With r²SCAN+rVV10, we obtain for antipolar orthorhombic (Pbca) HfO2 doped with 6.25 cat.% Sr, charge-compensated by oxygen vacancies on 3.12% of the O sites (polar-phase (001) in-plane lattice, ε_∥ = -2%, this phase in its lowest-energy epitaxial orientation, single quasirandom Hf30Sr2O62 supercell) an ECN of Sr of 7.1, an average length of bonds to Sr of 2.511 Å, an ECN of Hf of 6.6, an average length of bonds to Hf of 2.118 Å, an ECN of O of 3.3 and an average length of bonds to O of 2.120 Å.